DFT results

## tetragonal La₂MgO₄ (space group I4/mmm, no. 139), [110], [001] shear strain component = +2.25%
PBEsol results
energy difference ΔE with respect to the unstrained lattice: 1.700 meV per atom
shearing stress (τ): 1.813 GPa